According to harmonic transition-state theory on rev-vdW-DF2, Ru(acac)2(CO)<sub>2</sub>* -> Ru(acac)2(CO)* + CO* on Ru(0001), O precoverage 5.0 per nm² (1.59 nm² cell, acac: acetylacetonate) (remark: this method missed its lab check on clean surfaces' barriers; any barrier to entering the layer is left out; may be too fast, as any rise to the separated fragments isn't counted) has a common logarithm of the reaction probability per surface collision from the gas phase at 300 °C, layer blocking not included of 0.0.

At the harmonic transition-state theory on rev-vdW-DF2 level, the reaction Si2H6* → 2 SiH3* on Mo(110) precovered with 1.7 (CH3)3CN per nm² (1.75 nm² cell) (remark: this method missed its lab check on clean surfaces' barriers; the path may rise further; only an estimate, as no saddle converged; further bonds break past the saddle) shows a common logarithm of the reaction probability per surface collision from the gas phase at 300 °C, layer blocking not included of -6.1.

At the harmonic transition-state theory on r2SCAN+rVV10//rev-vdW-DF2 level, the reaction Ir(C2H4)2(acac)* → Ir(C2H4)2* + acac* on Ir(211) precovered with 4.4 Al per nm² (1.82 nm² cell, acac: acetylacetonate) (remark: the same calculation in rev-vdW-DF2 missed its lab check on clean surfaces' barriers; the barrier may be far too high, as the path may not begin at the reactant's lowest pose; no saddle was found on the path; may be too fast, as any rise to the separated fragments isn't counted) shows a log10 of the fraction of gas-phase collisions with the surface that lead to reaction at 300 °C of 0.0.